Task: estimate the the Bethe-Salpeter equation (on r²SCAN's bands, from HSE06's gap) result for TlAsO3 [R-3] (gap: HSE06).
Answer: E_opt (lowest bright exciton, band gap from HSE06) 3.16 eV

Task: estimate the the Bethe-Salpeter equation (on r²SCAN's bands, from HSE06's gap) result for α-PbO2-type GeO2 [Pbcn] (gap: HSE06).
Answer: E_opt (lowest bright exciton, band gap from HSE06) 3.70 eV